[Al(N(CH3)2)2(acac)](ad) → [Al(N(CH3)2)(acac)](ad) + N(CH3)2(ad) on IrAl(110) (Al/Ir termination), acac: acetylacetonate
functional: harmonic transition-state theory on RPBE//rev-vdW-DF2
log10 of the reverse rate coefficient in s⁻¹ per surface site at 300 °C, for unit coverages of the reacting species: -4.3
base-10 logarithm of the reactive sticking coefficient at 300 °C: -17.8

BH2Cl(a) → BHCl(a) + H(a) on the Rh(211) facet
functional: harmonic transition-state theory on rev-vdW-DF2
remark: this method missed its lab check on barriers
log10 of the reverse rate coefficient in s⁻¹ per surface site at 300 °C, for unit coverages of the reacting species: 9.3
base-10 logarithm of the reactive sticking coefficient at 300 °C: 0.0

the reaction MoOCl4* → MoOCl3* + Cl* on Mo(110) precovered with 23.2 B per nm², 1.12 nm² cell
functional: harmonic transition-state theory on r2SCAN+rVV10//rev-vdW-DF2
remark: the same calculation in rev-vdW-DF2 missed its lab check on clean surfaces' barriers
log10 of the reverse rate coefficient in s⁻¹ per surface site at 300 °C, for unit coverages of the reacting species: -5.0
base-10 logarithm of the reactive sticking coefficient at 300 °C: 0.0

reaction SiCl2SiCl3* → SiCl3* + SiCl2* on Si-terminated tetragonal MoSi2(112) precovered with 7.3 N per nm², 1.24 nm² cell
functional: harmonic transition-state theory on RPBE//rev-vdW-DF2
remark: the surface itself rearranges; the layer rearranges into a lower form than its reference; the layer has a lower arrangement that the search missed; may include a further rebuilding of the surface; a lower path, on which other bonds change too, may exist
log10 of the reverse rate coefficient in s⁻¹ per surface site at 300 °C, for unit coverages of the reacting species: -2.8